DFT results

- ordered Ba1.5Sr0.5TiO4 in Amm2, keeping the Ba3SrZr2O8 lattice: r²SCAN mean nearest-neighbour distance 2.224 angstrom, mean distance d_avg of the 6 nearest atoms from the Ti site 2.045 angstrom
- Ag2CuSn in Pmn21, shear strain of +6.75% between the [001] and [100] directions: PBEsol mean nearest-neighbour distance 2.758 angstrom, shortest Sn–X distance (X in the first shell) 2.740 angstrom, longest Sn–neighbour distance in the first coordination sphere 2.972 angstrom